a-InGaZnO$_4$ obtained at a quenching rate of 270 K ps⁻¹, O atom (bonded to 2 Ga and 2 Zn; 3.45 Å from the defect) at interstitial H (charge +1; as a hydroxyl; nearest metals In at 2.5 Å, Zn at 2.5 Å, Zn at 2.7 Å, Zn at 2.7 Å and In at 2.7 Å) / LAK on r²SCAN geometries (remark: such values missed their lab check; a learned potential made the glass) / oxygen-17 quadrupolar coupling C_Q: 2.49 MHz